DFT results

## hexagonal YCsO2 [P63/mmc, No. 194]
PBEsol results
formation energy per atom: -2.5 eV per atom

## monoclinic TaSnPtS6 [Cm, No. 8]
rVV10 results
B_0: 36 GPa

## tetragonal TaNiCuSi2 [I-4m2, No. 119]
PBEsol results
lowest ω_opt(Γ) (< 0 if imaginary): 138.7 1/cm

## tetragonal TiRh2NiB [P4/mmm, No. 123]
PBEsol results
remark: without LO-TO splitting
ω_max(Γ): 660 1/cm

## orthorhombic InSi [Cmcm, No. 63]
PET-MAD-S 1.6 (machine-learned potential) results
mean atomic volume: 22 Å³/atom

## LiNi2Sb [Fm-3m]
SevenNet-0 (machine-learned potential) results
formation energy per atom: -0.3 eV per atom

## Hf3Zr2S6Se4 [P3m1], at 2 GPa
HSE06+D3(BJ) results
lowest ω_opt(Γ) (< 0 if imaginary): 20.39 1/cm

## tetragonal Ca2La2Rh [P4/mmm, No. 123]
PBEsol results
B_0: 37 GPa